| Formula | Space group | System | Theory | Remark | Result |
|---|---|---|---|---|---|
| Ge | - | substitutional manganese atom ($\mathrm{Mn_{Ge}}$), at the measured lattice, charge -1, spin 2, about Cs symmetry, nucleus: Ge with 3 Ge at 2.43 to 2.44 Å and 1 Mn at 2.46 Å, 2.46 Å from the atom with the most spin | DD-PBE0 on HSE06 geometries | - | net spin on the atom (in its Voronoi cell) 0.004 electrons |
| ferroelectric orthorhombic HfO$_2$ | - | strontium–tantalum defect pair ($\mathrm{Sr_{Hf}}$–$\mathrm{Ta_{Hf}}$), charge -2, spin 1/2, about C1 symmetry, nucleus: Hf with 7 O at 2.03 to 2.25 Å, 3.37 Å from the atom with the most spin | DD-PBE0 on HSE06 geometries | the electron may be partly the host's own | net spin on the atom (in its Voronoi cell) 0.007 electrons |
| zinc-blende GaAs | F-43m | O on As's site next to interstitial H, charge +1, spin 1/2, about Cs symmetry, nucleus: Ga with 4 As at 2.45 to 2.46 Å, 3.95 Å from the atom with the most spin | r2SCAN on HSE06 geometries | this charge is never the stable one | net spin on the atom (in its Voronoi cell) 0.022 electrons |
| ordered Hf$_{0.5}$Zr$_{0.5}$O$_2$ | No. 7 | aluminum–nitrogen defect pair ($\mathrm{Al_{Zr}}$–$\mathrm{N_{O}}$), polar orthorhombic phase, Hf and Zr in alternate (001) planes, charge -1, spin 1/2, on the O site with 1 Hf and 2 Zr at a mean 2.11 Å, about C1 symmetry, nucleus: Hf with 6 O at 2.02 to 2.32 Å and 1 N at 2.22 Å, 2.22 Å from the atom with the most spin | PBEsol on HSE06 geometries | - | net spin on the atom (in its Voronoi cell) -0.002 electrons |
| zinc-blende InP | F-43m | N on P's site next to a vacancy of P, charge 0, spin 1/2, about C1 symmetry, nucleus: In with 1 N at 2.23 Å and 3 P at 2.58 to 2.59 Å, 3.72 Å from the atom with the most spin | DD-PBE0 on HSE06 geometries | this charge is never the stable one | net spin on the atom (in its Voronoi cell) 0.019 electrons |
| cubic Y2O3 | Ia-3 | Al on Y's site next to Zr on Y's site, charge 0, spin 1/2, on the Y site with 6 O at a mean 2.28 Å and the Y site with 6 O at a mean 2.28 Å, about C1 symmetry, nucleus: Y with 6 O at 2.22 to 2.46 Å, 3.79 Å from the atom with the most spin | r2SCAN on HSE06 geometries | - | net spin on the atom (in its Voronoi cell) 0.182 electrons |
| alpha-Al$_2$O$_3$ | - | hafnium–vacancy defect pair ($\mathrm{Hf_{Al}}$–$\mathrm{V_{Al}}$), charge -3, spin 1/2, about C1 symmetry, nucleus: Al with 6 O at 1.86 to 1.95 Å, part of the defect, 3.58 Å from the atom with the most spin | r2SCAN on HSE06 geometries | - | net spin on the atom (in its Voronoi cell) 0.001 electrons |
| β-SiC | - | silicon-site silver ($\mathrm{Ag_{Si}}$), 3C polytype, charge +1, spin 1, about C3v symmetry, nucleus: C with 4 Si at 1.88 to 1.89 Å, 2.91 Å from the atom with the most spin, mean of 6 alike | r2SCAN on HSE06 geometries | - | net spin on the atom (in its Voronoi cell) 0.042 electrons |
| quartz (SiO$_2$) | No. 154 | hafnium–copper defect pair ($\mathrm{Hf_{Si}}$–$\mathrm{Cu_{i}}$), charge +2, spin 1/2, about C1 symmetry, nucleus: Cu with 4 O at 1.89 to 2.24 Å, part of the defect and with the most spin | HSE06 hybrid DFT | - | net spin on the atom (in its Voronoi cell) 0.776 electrons; net s spin on the atom (in its PAW sphere) 0.019 electrons; net d spin on the atom (in its PAW sphere) 0.759 electrons |
| cubic C | No. 227 | beryllium–vacancy defect pair ($\mathrm{Be_{C}}$–$\mathrm{V_{C}}$), charge +1, spin 1/2, about Cs symmetry, nucleus: C with 4 C at 1.54 to 1.56 Å, 2.43 Å from the atom with the most spin, mean of 2 alike | r2SCAN on HSE06 geometries | may not be the lowest state of this charge | net spin on the atom (in its Voronoi cell) 0.021 electrons |
| Si | - | gold–sodium defect pair ($\mathrm{Au_{Si}}$–$\mathrm{Na_{i}}$), charge +1, spin 1/2, about Cs symmetry, nucleus: Si with 4 Si at 2.35 to 2.36 Å, 3.77 Å from the atom with the most spin, mean of 2 alike | HSE06 hybrid DFT | the ground state is unsure | net spin on the atom (in its Voronoi cell) 0.032 electrons; net s spin on the atom (in its PAW sphere) 0.002 electrons; net p spin on the atom (in its PAW sphere) 0.013 electrons; net d spin on the atom (in its PAW sphere) 0.001 electrons |
| hexagonal La2O3 | P-3m1 | Y on La's site, charge +1, spin 1/2, about C1 symmetry, nucleus: La with 7 O at 2.32 to 2.80 Å, 2.8 Å from the atom with the most spin | DD-PBE0 on HSE06 geometries | - | net spin on the atom (in its Voronoi cell) -0.004 electrons |
| hafnon (HfSiO$_4$) | - | phosphorus–vacancy defect pair ($\mathrm{P_{Si}}$–$\mathrm{V_{Si}}$), charge 0, spin 1/2, about C1 symmetry, nucleus: P with 4 O at 1.54 to 1.55 Å, part of the defect, 4.4 Å from the atom with the most spin | PBEsol on HSE06 geometries | - | net spin on the atom (in its Voronoi cell) 0.000 electrons |
| rutile SnO$_2$ | No. 136 | tin-site silver ($\mathrm{Ag_{Sn}}$), charge 0, spin 1/2, about C2h symmetry, nucleus: Sn with 6 O at 2.06 to 2.07 Å, 5.73 Å from the atom with the most spin, mean of 4 alike | HSE06 hybrid DFT | - | net spin on the atom (in its Voronoi cell) 0.000 electrons |
| c-BN | - | boron-site silicon ($\mathrm{Si_{B}}$), charge 0, spin 1/2, about C3v symmetry, nucleus: Si with 4 N at 1.68 to 1.69 Å, part of the defect and with the most spin | PBEsol on HSE06 geometries | this charge is never the stable one; the cell is far too small for this state | net spin on the atom (in its Voronoi cell) 0.037 electrons |
| AlN | - | hafnium–zirconium defect pair ($\mathrm{Hf_{Al}}$–$\mathrm{Zr_{Al}}$), charge 0, spin 1, about Cs symmetry, nucleus: Al with 4 N at 1.86 to 1.90 Å, 3.2 Å from the atom with the most spin, mean of 2 alike | HSE06 hybrid DFT | the ground state is unsure | net spin on the atom (in its Voronoi cell) 0.006 electrons; net s spin on the atom (in its PAW sphere) 0.001 electrons; net p spin on the atom (in its PAW sphere) 0.002 electrons |
| wurtzite ZnO | P63mc | Cu on Zn's site next to Sn on Zn's site, charge +2, spin 1/2, about C1 symmetry, nucleus: Sn with 4 O at 1.95 to 1.96 Å, part of the defect, 3.49 Å from the atom with the most spin | HSE06 hybrid DFT | - | net spin on the atom (in its Voronoi cell) 0.000 electrons |
| GaP | - | tellurium–vacancy defect pair ($\mathrm{Te_{P}}$–$\mathrm{V_{Ga}}$), charge -1, spin 1/2, about Cs symmetry, nucleus: Te with 3 Ga at 2.60 to 2.63 Å, part of the defect, 3.59 Å from the atom with the most spin | r2SCAN on HSE06 geometries | - | net spin on the atom (in its Voronoi cell) 0.013 electrons |
| zinc-blende Si$_{0.5}$Ge$_{0.5}$ | No. 216 | silicon-site selenium ($\mathrm{Se_{Si}}$), an ordered alloy, charge +1, spin 1/2, about Td symmetry, nucleus: Ge with 4 Si at 2.40 Å, 3.78 Å from the atom with the most spin, mean of 12 alike | PBEsol on HSE06 geometries | - | net spin on the atom (in its Voronoi cell) 0.009 electrons |
| monoclinic ZrO$_2$ | No. 14 | nitrogen–yttrium defect pair ($\mathrm{N_{O}}$–$\mathrm{Y_{Zr}}$), charge +3, spin 1/2, on the O site with 3 Zr at a mean 2.09 Å, about C1 symmetry, nucleus: Y with 6 O at 2.16 to 2.35 Å, part of the defect, 3.63 Å from the atom with the most spin | r2SCAN on HSE06 geometries | - | net spin on the atom (in its Voronoi cell) 0.001 electrons |